Simulation summary

A Si atom (bonded to 1 F at 1.58 Å and 3 O at 1.60 to 1.62 Å; bonded to the added F; 2.5 Å into the amorphous SiO2 from the interface) at an O vacancy with added 2 F (charge 0; 0.4 Å into the amorphous SiO2 from the interface) in a stack of Si(001)–SiO2 interface model 2 was studied in HSE (remark: one small model of the interface), where its IAO partial charge on Si in the ground state equals 1.89 e.